Computed values

Si5GeP8 (Pm)
functional: PET-MAD-S 1.6 (machine-learned potential)
formation energy from the elements: 0.00 eV per atom

ZnSnN₂ (zinc tin nitride) (P-6m2, no. 187)
functional: PBE+D3(BJ)
mean atomic volume: 14.9 Å³/atom